## orthorhombic Ag$_{2}$S in Cmcm, biaxial ε$_{∥}$ = +2.4%, (100) plane
PBEsol results
remark: without LO-TO splitting
highest optical phonon frequency at Γ: 306 cm-1

## hexagonal RhSn in P6$_{3}$/mmc
PBEsol results
remark: without LO-TO splitting
highest optical phonon frequency at Γ: 187 cm-1